Crystal  Case  Functional  Remark  Result
gaseous CH2I2  name: diiodomethane  ωB97M-V//ωB97X-D3(BJ)  -  I 5p contribution to the orbital from which the electron is removed in vertical ionisation 99 %; r_rms of the orbital vacated on vertical ionisation 2.3 Å
intermediate in the aqueous cleavage of the Si-O bond of Si(CH3)2(OH)-OSi(OH)3 (a cluster model of a low-k organosilicate) by water (helped by H3PO4)  3 further explicit waters, etchant at 1 mol/L, associative path; at this point: adduct  ωB97M-V/SMD//B3LYP-D4  -  Wiberg bond index of the Si–O bond to the leaving group 0.34; partial charge on the central Si from IAO population analysis 1.65 e; IAO charge q(O) of the leaving atom -0.86 e
Sc segregated at the Σ5 (210)[001] symmetric tilt grain boundary in fcc Rh  Γ = 1/0.81 atoms/nm²  r2SCAN  not checked against measurements; the host has moments that may be an artifact  E(solute at its most stable site on either fracture surface) − E(solute on a substitutional site in bulk Rh) -0.86 eV
t-phase ZrO₂ (P42/nmc) with 6.25% Al (cation-site basis) and 1.56% compensating O vacancies (O-site basis)  lattice-matched to the polar phase's (001) plane under 0% biaxial strain, own minimum-energy orientation, cation disorder from a single Zr₃₀Al₂O₆₃ SQS  r²SCAN+rVV10  not checked against measurements  mean optical dielectric constant 4.93
adsorbed cyclo-CCH(O)CHCH₂CHCH on the (211) surface of iridium  -  optB88-vdW//rev-vdW-DF2  the same calculation in rev-vdW-DF2 missed its lab check  formation energy relative to H₂O(g), CH₄(g) and H₂(g) 5.45 eV
V_O–N complex near the a-SiO₂/a-InGaZnO₄ interface  at a depth of 6.4 Å in amorphous InGaZnO₄ from interface 1  TASK  one site in one model; shallow levels aren't counted; includes a wider rearrangement of the stack  lowest-formation-energy charge state with the Fermi level at the valence band edge of amorphous InGaZnO₄ 4 e; stable defect charge for the Fermi level at the bottom of the conduction band of amorphous InGaZnO₄ -1 e
wurtzite AlN  phosphorus substitutional on nitrogen  r²SCAN with HSE06 band edges  the host's gap may be too narrow  ε(+1/0) − Ev 1.15 eV; Ec − ε(+1/0) 4.45 eV
non-crystalline In–Ga–Zn oxide with [In]:[Ga]:[Zn] = 1:1:4  O atom (neighbours Zn at 1.99 Å (which has 4 O), Zn at 2.16 Å (5 O), In at 2.21 Å (5 O), In at 2.22 Å (6 O); 2.57 Å from the defect) with the most spin in its sphere at interstitial H (charge 0; as H on metal; nearest metals Zn at 1.7 Å, Zn at 1.7 Å, Zn at 3.3 Å, Ga at 3.4 Å and In at 3.5 Å)  r2SCAN  a learned potential made the glass; the structure isn't a minimum in HSE06; this form is never the stable one in HSE06  ¹⁷O isotropic hfcc -25.0 MHz; oxygen-17 principal hyperfine parameter A of smallest magnitude 4.0 MHz; principal value of A(¹⁷O) with the second-largest magnitude 5.0 MHz; ¹⁷O hyperfine principal value (largest in magnitude) -84.0 MHz
HNMe2 adsorbed on dried amorphous SiO2, with strained, exposed Si and 1.4 free OH per nm²  molecular adsorption, coverage 0.69 nm⁻²  rev-vdW-DF2//r²SCAN+rVV10  the same calculation in r2SCAN+rVV10 missed its lab check; one small patch, and a learned potential made the glass; the surface is metastable, as it has a lower form  E_slab+ads − E_slab − E_ads,free -1.88 eV
gaseous Fe(CO)3(CNMe)⁺  doublet, cation of: tricarbonyl(methyl isocyanide)iron  B2GP-PLYP-D3(BJ)//ωB97X-D3(BJ)  a ground state's spin is unsure  Eel(quartet) − Eel(doublet) 0.35 eV
the reaction SiCl2* → SiCl* + Cl* on Si-terminated C54-TiSi2(111) precovered with 17.6 Si per nm²  1.36 nm² cell  rev-vdW-DF2  this method missed its lab check on clean surfaces' barriers; the layer has a lower arrangement that the search missed; the surface itself rearranges; the layer rearranges into a lower form than its reference; the search may have missed a lower arrangement of the layer  TS energy vs. gas-phase reactant -2.11 eV; difference in gas-referenced transition-state energy between the covered and clean surfaces (covered − clean) -0.64 eV
monoclinic HfO₂  complex of an indium substitutional on hafnium and an oxygen vacancy, charge 0, spin 1/2, on the O site with 3 Hf at a mean 2.08 Å, about C1 symmetry, nucleus: O with 2 Hf at 2.01 to 2.09 Å and 1 In at 2.12 Å, 2.12 Å from the atom with the most spin  r²SCAN on HSE06 geometries  this charge is never the stable one; in a test radical the isotropic part was over 25% off the all-electron value  ¹⁷O Fermi contact term -43.0 MHz; ¹⁷O anisotropic HFCC A_aniso (A∥ = A_iso + 2A_aniso) -6.99 MHz
clean Cu(111) surface  reaction Ru(EtCp)2 → C14H17Ru* + H* (by C-H scission; Ru(EtCp)2 = bis(ethylcyclopentadienyl)ruthenium) at a full inhibitor layer of iodoethane (bound by EtI → C2H5* + I*; 2.7 per nm²), less one molecule per cell,, cell footprint 1.48 nm², gas pressure set to 10 Pa  transition-state theory on rev-vdW-DF2//r²SCAN+rVV10  not checked against measurements; an unconfirmed saddle; assumes that the H is carried off; with estimated vibrations  lg(r_net / s⁻¹) per site, competing pathways excluded, T = 150 °C -1.3; lg(r_net / s⁻¹) per site, competing pathways excluded, T = 250 °C -1.2; lg(r_net / s⁻¹) per site, competing pathways excluded, T = 350 °C -1.0
intermediate of the gas-phase silylation Ir(acac)(CO)2 + SiH4 → Ir(SiH3)(CO)2 + Hacac  singlet, whose only reacting bonds are the old Ir-O and the new Ir-Si; Hacac: acetylacetone (enol), acac: acetylacetonate  ωB97X-D3(BJ)  -  separation of the hydrogen and oxygen atoms between which the reaction forms a bond 2.56 Å; MBO of the H–O bond that forms in the reaction 0.00
polar orthorhombic (Pca21) Hf0.5Zr0.5O2 with Lu on 6.25% of the cation sites and compensating vacancies on 1.56% of the O sites  (001) film at -2% biaxial strain, one quasi-random Hf15Zr15Lu2O63 cell  r²SCAN+rVV10  -  effective coordination number of oxygen 3.4; average first-shell bond length of O 2.122 Å
hydroxylated monoclinic ZrO2(-111), with 4.5 bridging OH per nm²  reaction O-[C3H9Si]* + MoO2Cl2 → O-MoO2Cl* + [C3H9Si]Cl at a full inhibitor layer of (dimethylamino)trimethylsilane (bound by SiMe3(NMe2) + H* → SiC3H9* + C2H7N; 3.0 per nm²), 1.33 nm² cell, gas at 10 Pa  transition-state theory on r²SCAN+rVV10  not checked against measurements; from a constrained structure, not a true saddle; the top may be a constrained point on the way into the layer; with estimated vibrations  Arrhenius Ea of the reaction from the adsorbed state at 400 °C 0.88 eV; base-10 logarithm of the Arrhenius A factor for reaction from the adsorbed precursor state in s⁻¹ at 400 °C 11.0; base-10 logarithm of the unimolecular rate constant from the adsorbed state in s⁻¹ at 400 °C 4.4; log kb (base 10, backward reaction, s⁻¹) at 400 °C 0.2; log10 of the reaction probability at 400 °C -11.0
amorphous indium gallium oxide with an atomic In:Ga ratio of 1:2  Ga atom (neighbours O at 1.89, 1.93, 1.94, 1.97 and 2.22 Å; nearest metal In at 2.99 Å; 2.28 Å from the defect) at interstitial H (charge +1; as a hydroxyl; nearest metals Ga at 2.3 Å, In at 2.5 Å, In at 2.5 Å, Ga at 2.7 Å and Ga at 2.9 Å)  r²SCAN ΔSCF  not checked against measurements; a learned potential made the glass; without the cell's charged background, about 0.2 eV higher per unit of positive charge  Ga 2p core-level binding energy shift relative to the Ga average in the defect-free film 0.36 eV
gas-phase ligand exchange between SiBr₄ and SiH₃N(CH₃)₂ to form SiBr₃N(CH₃)₂ and SiH₃Br  -  PW6B95-D3(BJ)//ωB97X-D3(BJ)  not checked against measurements  ΔH of reaction at 298 K -33.6 kJ/mol
AlMe2Cl adsorbed on TiN(111), with a full layer of NH in the places of the next N  coverage 1.08 per nm², intact  vdW-DF2  not checked against measurements; an idealized termination; counts from the monomer, though the vapour can be largely dimers; a bond of the surface opens  E_slab+ads − E_slab − E_ads,free -0.93 eV
Nd-doped monoclinic HfO₂ (P21/c) with Nd on 12.5% of cation sites and charge-compensating vacancies on 3.12% of O sites  cell and ions relaxed to zero stress, single Hf₂₈Nd₄O₆₂ SQS cell  HSE06 on r²SCAN+rVV10 geometries  not checked against measurements; the polar phase is strongly distorted  energy relative to the polar o-phase (Pca2_1) -34.2 meV per formula unit
dissociative electron capture by gaseous WOCl₃ to give WCl₃⁻ and atomic oxygen  -  ωB97M-V//ωB97X-D3(BJ)  not checked against measurements  thermochemical reaction threshold ΔE(0 K) 5.02 eV
a free-standing (100) film of 8 cation layers cut from tetragonal (P42/nmc) Hf0.5Zr0.5O2  indexed on a 3.6 × 3.6 × 5.2 Å cell, Hf and Zr in alternate planes, 2×1 cell, bare  r²SCAN+rVV10  the same calculation in HSE06 missed its lab check; it may have no barrier to the lower form; only metastable; the k-mesh can miss a band edge  bulk-based ionization potential (IP) of the surface with higher E_vac 8.51 eV; depth of the bulk valence band maximum below the lower of the two surface vacuum levels 7.01 eV
amorphous Ta₂O₅ surface bearing 4.7 OH groups per nm²  reaction [C5H7O2]* + Ru(EtCp)2 → EtCp* + [C5H7O2]Ru(EtCp)* (Ru(EtCp)2 = bis(ethylcyclopentadienyl)ruthenium) at a full inhibitor layer of acetylacetone (enol) (bound by Hacac + OH* → C5H7O2* + H2O; 3.1 per nm²), less one molecule per cell,, cell footprint 1.27 nm², gas pressure set to 10 Pa  transition-state theory on r²SCAN+rVV10  not checked against measurements; a lower path may exist; from a constrained structure, not a true saddle; one patch of a glass that a learned potential made; the constraint may raise the top; the product can fall back, so it assumes a further step that takes 1 s; the slab has a lower form; with estimated vibrations  lg(r_net / s⁻¹) per site, competing pathways excluded, T = 150 °C -42.1; lg(r_net / s⁻¹) per site, competing pathways excluded, T = 250 °C -34.6; lg(r_net / s⁻¹) per site, competing pathways excluded, T = 350 °C -31.1
gas-phase reaction Rh(EtCp)(C2H4)2 → Rh(EtCp)(C2H4) + C2H4  -  ωB97M-V//PBE0-D3(BJ)  not checked against measurements  bond strength as the dissociation enthalpy at T = 298 K 157.3 kJ/mol; G(products) − G(reactants) at 298 K and 1 bar 106 kJ/mol; G(products) − G(reactants) at 500 K and 1 bar 71 kJ/mol; G(products) − G(reactants) at 700 K and 1 bar 37 kJ/mol